Simulation summary

At the Boltzmann equation in r2SCAN, with Ca's mass set to 137.3 level, Ca4OF6 (P4_2/nmc) (temperature: 300, mass of: Ca, mass: 137.3) shows an off-diagonal share of the phonon thermal conductivity at 300 K from r2SCAN Boltzmann transport with one atomic species assigned a different mass of 9.84 %, a four-phonon contribution to the total scattering rate of heat-carrying phonons at 300 K with one element's mass modified (BTE, r2SCAN) of 6.9 %, a κ-weighted median phonon MFP at 300 K with mass substitution on one element (Boltzmann transport, r2SCAN meta-GGA) of 39.9 nm, an a-axis lattice thermal conductivity κ_lat at 300 K with mass substitution on one element (r2SCAN, phonon BTE) of 4.51 W m-1 K-1, a b-axis lattice thermal conductivity at 300 K (BTE, r2SCAN) with the atomic mass of one element changed of 4.51 W m-1 K-1 and a c-axis lattice thermal conductivity at 300 K from the Boltzmann transport equation in r2SCAN with the atomic mass of one element altered of 4.35 W m-1 K-1.